Calculated properties

Within r²SCAN, tetragonal Ga3IrNi2 (P4/mmm) is found to have an average QTAIM charge of Ni of -0.33 e, an average QTAIM charge of Ir of -0.94 e and an average QTAIM charge of Ga of 0.53 e. Within r²SCAN, cubic F6Fr2IrRb (Fm-3m) is found to have a formation energy from the elements of -2.50 eV per atom.